Simulation summary

crystal; space group; case; theory; remark; result
ScAl; Pm-3m, No. 221; Ir-for-Sc substitution (Ir_Sc), rich limits set by the pure elements or spontaneous vacancies, ignoring other compounds; RPBE on r²SCAN geometries; "not checked against measurements; may not be converged with the cell's size"; "dissolution energy of Ir from bulk Ir (Sc-rich) -0.26 eV; dissolution energy of Ir from bulk Ir (Al-rich) -1.13 eV"
AuAl2; Fm-3m, No. 225; Ga-for-Au substitution (Ga_Au); PBEsol on r²SCAN geometries; not checked against measurements; solution energy of Ga relative to bulk Ga and bulk Au 1.41 eV
ZrC; Fm-3m; interstitial Fe; DFT-r2SCAN; not checked against measurements; heat of solution of Fe from bulk iron 5.45 eV
Mo2C; Pbcn, No. 60; Cd interstitial defect (Cd_i); optB86b-vdW on r²SCAN geometries; not checked against measurements; heat of solution of Cd from bulk cadmium 7.40 eV
NbB2; P6/mmm, No. 191; Ag-for-B substitution (Ag_B); optB86b-vdW on r²SCAN geometries; not checked against measurements; solution energy of Ag relative to bulk Ag and bulk B 4.73 eV
added In atom in a-CaMgSi2O6; -; charge +2, Fermi level at mid-gap, mean over cells' lowest sites; DFT-r2SCAN; "not checked against measurements; a learned potential made the glass"; "insertion energy relative to bulk In 1.46 eV; solution energy (atomic In reference) -0.94 eV"
RhAl; Pm-3m, No. 221; Mo-for-Rh substitution (Mo_Rh), rich limits set by the pure elements or spontaneous vacancies, ignoring other compounds; optB86b-vdW on r²SCAN geometries; not checked against measurements; "dissolution energy of Mo from bulk Mo (Rh-rich) 1.94 eV; dissolution energy of Mo from bulk Mo (Al-rich) 0.21 eV"
added Mg atom in a-TaN; -; relaxed from the largest voids, mean over sites; RPBE on r²SCAN geometries; "not checked against measurements; a learned potential made the glass; an estimate, as the glass settled further at some sites"; insertion energy relative to bulk Mg 0.55 eV
MoC; P-6m2; Os on C's site, rich limits set by the pure elements or spontaneous vacancies, ignoring other compounds; DFT-r2SCAN; not checked against measurements; "dissolution energy of Os from bulk Os (Mo-rich) 6.99 eV; dissolution energy of Os from bulk Os (C-rich) 7.42 eV"
an extra Mo atom in amorphous Ta3N5; -; charge +3, Fermi level at mid-gap, mean over cells' lowest sites; DFT-r2SCAN; "not checked against measurements; a learned potential made the glass"; "insertion energy relative to bulk Mo -1.84 eV; solution energy (atomic Mo reference) -7.45 eV"
WN; Pm-3m, No. 221; Sc interstitial defect (Sc_i); optB86b-vdW on r²SCAN geometries; not checked against measurements; heat of solution of Sc from bulk scandium -2.77 eV
RuSi; Pm-3m; Pd on Ru's site; RPBE on r²SCAN geometries; "not checked against measurements; may not be converged with the cell's size"; solution energy of Pd relative to bulk Pd and bulk Ru 1.45 eV
IrSi; Pnma, No. 62; Rh-for-Ir substitution (Rh_Ir); RPBE on r²SCAN geometries; not checked against measurements; solution energy of Rh relative to bulk Rh and bulk Ir -0.30 eV
NbSi2; P6_222, No. 180; Mo interstitial defect (Mo_i); optB86b-vdW on r²SCAN geometries; not checked against measurements; heat of solution of Mo from bulk molybdenum 4.45 eV
Pd2Si; P-62m; Os on Si's site, the lowest of the inequivalent sites; DFT-r2SCAN; not checked against measurements; solution energy of Os relative to bulk Os and bulk Si 4.17 eV
added K atom in a-Ni50Ta50; -; relaxed from the largest voids, mean over sites; PBEsol on r²SCAN geometries; "not checked against measurements; a learned potential made the glass"; "insertion energy relative to bulk K 5.88 eV; insertion energy at the transition state of the easiest hop, with respect to bulk K 7.28 eV"